## ScInAl [P-6m2]
r²SCAN results
ΔEf: -0.43 eV per atom

## Mo5Ti2Ta [No. 131]
MACE-MPA-0 (machine-learned potential) results
bulk modulus: 213 GPa

## ZnCd4S4Te(100) surface [No. 119], 8.3 Å slab
BEEF-vdW results
electron affinity (EA): 4.39 eV

## Ga3BaSi [No. 107], neutral Si vacancy defect, 45-atom supercell, referenced to the pure elements
HSE06 results
remark: doubtful: it includes the strain energy of another functional's geometry
formation enthalpy: 1.21 eV

## ScAsTe [No. 129], Ge at the As position, 1 of 8 replaced
optB86b-vdW results
remark: doubtful: it includes the strain energy of another functional's geometry
substitution energy: 0.31 eV

## Rh2YB2C(100) surface [No. 139], 9.4 Å slab
HSE06 results
DOS within ~0.2 eV of EF: 0.192 states/eV per atom

## BaZn2 [Imma], (110) surface, 8.4 Å film
HSE06 results
calculated energy gap: 0.00 eV

## Ba2CaAl2As4 [P-1], Sn substituting for Al, 1 in 8
PBEsol results
calculated occupied-unoccupied gap: 0.000 eV

## B1 neodymium phosphide(001) surface, 5.8 Å slab
HSEsol results
VBM depth below vacuum: 3.91 eV

## KB2SbO6 [No. 148]
r2SCANh results
calculated max. energy gap near EF: 5.271 eV
calculated occupied-unoccupied gap: 5.271 eV

## CsSbF4 (cesium tetrafluoroantimonate(III)) [No. 5], Cl at the F position (1-fold site), 1 of 16 replaced
HSE06 results
calculated max. energy gap near EF: 5.519 eV
calculated occupied-unoccupied gap: 5.519 eV

## U2Ru2Sn [P4/mbm], Bi substituting for Sn, 1 in 6
OFR2 results
remark: doubtful: it includes the strain energy of another functional's geometry
substitution energy: 0.55 eV

## Cu5PtSc6(010) surface [No. 65], 13.6 Å slab
PET-OMat-S (machine-learned potential) results
surface energy γ: 1.16 J m-2

## Sc3La3As2S [No. 8]
HSE06 results
ΔEf: -1.21 eV per atom

## Ga8Al8ON15 [R3m]
r²SCAN results
cell parameter a: 6.288 Å
lattice parameter c: 30.84 Å

## La2Cl5At [Pm], neutral Cl-on-At antisite, 32-atom cell, from the pure elements
HSE06 results
remark: doubtful: this method may have relaxed the cell to another structure than the given one
formation enthalpy: -0.90 eV

## Sr3Rh2Cu [R-3c], neutral Cu interstitial, 24-atom cell, from the pure elements
r²SCAN results
formation enthalpy: 0.60 eV

## trirutile lithium hexafluorogermanate(100) surface, 9.2 Å slab
r²SCAN results
electron affinity (EA): 4.28 eV

## AuPd, thin (100)-oriented layer, ~9 Å slab cut parallel to {0001} of the hexagonal parent structure, with Hg occupying the outermost Au sites
LDA results
remark: doubtful: the cells may differ in a second way, such as a distortion that only some of them made, so their differences needn't come from the stated change
DOS within ~0.2 eV of EF: 0.551 states/eV per atom

## Si2GeSn [P-3m1], neutral Si-on-Sn antisite, 32-atom cell, from the pure elements
r²SCAN results
formation enthalpy: -0.18 eV

## TaNbP2 [C2], Ti substituting for Nb (site 1 of 2), 11.1% Ti
r²SCAN results
cell parameter a: 4.706 Å
unit-cell edge length b: 11.43 Å
lattice parameter c: 7.435 Å
mean dopant–neighbour distance over the 6 closest atoms: 2.520 Å
change in average atomic volume: -0.147 %

## InAu4Sr [No. 216], K at the Sr position, K doping level: 25%
PBEsol results
DOS within ~0.4 eV of EF: 0.500 states/eV per atom

## CrW(001) surface [No. 74], 8.5 Å slab
PBEsol results
surface energy γ: 3.41 J m-2

## Ti2NbSiC4(11-20) surface [No. 156], 6.5 Å slab
optB88-vdW results
work function Φ: 3.76 eV